DFT results

Calculations on orthorhombic InSn5 (Cmmm) with r2SCAN meta-GGA yield an optical dielectric constant (real part, 633 nm) of -39 and an ε2 at 633 nm of 30.
With r2SCAN meta-GGA, we obtain for hexagonal La3AuAl3Ge2 (P-62m) an optical dielectric constant (real part, 633 nm) of 4.0 and an ε2 at 633 nm of 24.
Calculations on cubic LaYZnAl (F-43m) with r2SCAN meta-GGA yield an optical dielectric constant (real part, 633 nm) of 0.93 and an ε2 at 633 nm of 23.
Calculations on hexagonal Ca2Rh3Si (P63/mmc) with r2SCAN meta-GGA yield an optical dielectric constant (real part, 633 nm) of -2.9 and an ε2 at 633 nm of 19.
Calculations on monoclinic Sc4SnSbTe2 (P2/m) with r2SCAN+rVV10 yield an optical dielectric constant (real part, 633 nm) of 5.1 and an ε2 at 633 nm of 12.
Calculations on monoclinic Ta2NiGe (P21/m) with r2SCAN meta-GGA yield an optical dielectric constant (real part, 633 nm) of 3.6 and an ε2 at 633 nm of 18.
With r2SCAN meta-GGA, we obtain for tetragonal CaNiGe3 (I4mm) an optical dielectric constant (real part, 633 nm) of 6.0 and an ε2 at 633 nm of 24.
Calculations on orthorhombic Tc2Ru5Ir (Amm2) with r2SCAN meta-GGA yield an optical dielectric constant (real part, 633 nm) of 17 and an ε2 at 633 nm of 48.